Computed values

[PBE] Fe6Sn3Si2Ge in P-6m2 (remark: doubtful: it includes the strain energy of another functional's geometry): formation energy referenced to the P-6m2 phases of Fe2SnGe and Fe2SnSi = -14.22 meV per atom